Computed values

r2SCAN meta-GGA predicts that C at the asymmetric Σ75 52.2° GB with planes (3 -4 0)/(2 -11 10) in face-centred cubic Rh (lowest arrangement found, 5.54 solute atoms per nm²) (remark: not checked against measurements; the solute changed the boundary's structure; a lower structure may exist) has a mean segregation energy per solute atom from the most favorable site in bulk Rh, negative if bound of -0.70 eV.